Q: What does HSE06 give for barium replacing rubidium in RbGaPH [P3m1] (1 out of 9)?
A: The computed widest gap in the density of states around E_F is 2.115 eV and the computed highest occupied to lowest unoccupied eigenvalue gap is 0.000 eV.

Q: What does BLYP give for a (1 0 0) slab of KNaMoO2F4 [P4/nmm] (12.0 Å thick film) (remark: doubtful: it includes the strain energy of another functional's geometry)?
A: The E_surf is 0.2 J/m².

Q: What does PET-OMAD-S (machine-learned potential) give for a (1 0 0) slab of Sr2Ca2Mg [I4/mmm] (6.2 Å thick film)?
A: The E_surf is 0.5 J/m².

Task: estimate the BEEF-vdW result for Pt2CoNi4Al7 [Pm].
Answer: average volume per atom 13 Å³/atom

Task: estimate the LDA result for ZrMoZn4 [F-43m].
Answer: N(E) within ~0.4 eV of E_F 0.685 states/eV per atom

Q: What does LAK give for palladium replacing niobium in L12 NbRh3 (25% Pd doping)?
A: The N(E) within ~0.4 eV of E_F is 0.993 states/eV per atom.

Q: What does GGA-PBEsol give for Li substituting for Fe (site 1 of 2) in FeSi2 [Cmce] (1 in 8)?
A: The energy of substitution is 3.4 eV.

Q: What does PET-OMAD-S (machine-learned potential) give for the (10-11) surface of Ir3Zn2 [R-3m] (7.1 Å film)?
A: The E_surf is 2.3 J/m².